Computed values

According to r²SCAN+rVV10, the tetragonal tungsten trioxide (001)/rock-salt cadmium oxide (100) interface has an interfacial work of separation of 0.372 J/m², a minimum atom–atom distance between film and substrate of 2.43 angstrom and an interface dipole of 1.73 eV.
According to r²SCAN+rVV10, the orthorhombic lanthanum yttrium oxide (100)/tetragonal Ba2ZrO4(001) interface has an interfacial work of separation of 0.874 J/m², a minimum atom–atom distance between film and substrate of 2.52 angstrom and an interface dipole of 1.59 eV.
According to r²SCAN+rVV10, the orthorhombic lanthanum indate (110)/monoclinic AlGa3N4(010) [wurtzite (11-20)] interface has an interfacial work of separation of 2.15 J/m², a minimum atom–atom distance between film and substrate of 1.76 angstrom and an interface dipole of -1.59 eV.
At the r²SCAN+rVV10 level, the cubic tantalum nitride (100)/sillenite Bi12GeO20(100) interface (remark: this method failed a lab check: work of separation) shows an interfacial work of separation of 2.35 J/m².
At the r²SCAN+rVV10 level, the CrB-type nickel monoboride (110)/monoclinic hafnium oxide (111) interface (remark: this method failed a lab check: work of separation) shows an interfacial work of separation of 1.35 J/m².
According to r²SCAN+rVV10, the cubic rubidium fluoride (100)/tetragonal lead titanate (100) interface, coincidence cell 2 has an interfacial work of separation of 1.42 J/m², a minimum atom–atom distance between film and substrate of 2.03 angstrom and an interface dipole of -2.64 eV.
At the r²SCAN+rVV10 level, Fm-3m SrO(100) on Fd-3m C(100) shows an interfacial work of separation of 0.590 J/m², a minimum atom–atom distance between film and substrate of 2.98 angstrom and an interface dipole of -1.10 eV.
According to r²SCAN+rVV10, the trigonal SrMg2N2(10-11)/β-TeO3(01-12) interface has an interfacial work of separation of 2.79 J/m², a minimum atom–atom distance between film and substrate of 1.31 angstrom and an interface dipole of -4.99 eV.